DFT results

Crystal & Symmetry & System & Method & Remark & Result \\
\hline
Ni20B6Sn3 & Fm-3m & -1.5% uniaxial strain along [111] & PBEsol & - & largest spin moment on one atom 0.046 μB; energy relative to the unstrained cell 1.814 meV/atom; uniaxial stress, positive in tension -3.780 GPa \\
BrHgPSr & Pmm2 & - & PW91 & - & volume 31 Å³ per atom \\
ScYAl2O6 & P-3m1 & -1% biaxial strain in the (0001) plane & PBE & - & electron effective mass 0.42 electron masses \\
Cd$_{2}$SSe & R$\bar{3}$m & - & SevenNet-0 (machine-learned potential) & - & elastic constant C44 22.17 GPa; Poisson's ratio (Hill average) 0.343; longitudinal speed of sound in a polycrystal 3.939 km/s; transverse speed of sound in a polycrystal 1.927 km/s; elastic Debye temperature 228.9 K \\
AgCo & Cmmm & - & r2SCAN & doubtful: it includes the strain energy of another functional's geometry & formation energy 0.4 eV per atom \\
AlGaP$_{2}$ & P3m1 & using the GaAlAs$_{2}$ cell parameters & PBE & without LO-TO splitting & highest zone-center phonon 364 cm⁻¹ \\
MgTi4O8 & R-3m & +0.5% biaxial strain in the (0001) plane & PBEsol & - & density of states within about 0.4 eV of the Fermi level 0.331 states/eV per atom; energy relative to the unstrained cell 0.528 meV/atom; mean in-plane stress, positive in tension 1.630 GPa \\
AlIn$_{2}$P$_{2}$Sb & Imm2 & -3% (001) biaxial strain, out-of-plane dimension fixed & PBEsol & - & energy relative to the unstrained cell 23.68 meV/atom; mean in-plane stress, positive in tension -4.845 GPa \\
Ta2ZnSn & Pmmm & -0.8% biaxial strain in the (001) plane & PET-OMAD-S (machine-learned potential) & without LO-TO splitting & highest zone-center phonon 211 cm⁻¹ \\
AlInNSb & P3m1 & uniaxial [0001] strain of +2% & r2SCAN+SOC & - & volume 22 Å³ per atom \\
Al$_{3}$Cd$_{2}$InSe$_{8}$ & C2 & - & PET-MAD-S 1.6 (machine-learned potential) & - & shear modulus (Hill average) 20.15 GPa; Young's modulus (Hill average) 50.96 GPa \\
S$_{4}$SiSn & P$\bar{3}$m1 & - & PBE & - & volume 49 Å³ per atom \\